crystal & space group & system & method & remark & result \\
\hline
Pt & Fm-3m & - & MN15-L & - & DOS within ~0.2 eV of EF 1.743 states/eV per atom; average vF 4.210 10⁵ m/s \\
GaRe5 & Cmmm & lattice fixed to that of Mn5Ga & r²SCAN & - & DOS within ~0.2 eV of EF 0.534 states/eV per atom \\
Sn6CuLa2 & Amm2 & +3% equibiaxial strain in (001) & GGA-PBEsol & - & DOS within ~0.2 eV of EF 0.317 states/eV per atom; ΔE vs. the undeformed cell 17.41 meV/atom; mean in-plane stress σ∥ (positive = tensile) 3.382 GPa \\
In3AgAu3Pd2 & P-62m & at 2.5 GPa & r²SCAN & doubtful & DOS within ~0.2 eV of EF 0.303 states/eV per atom \\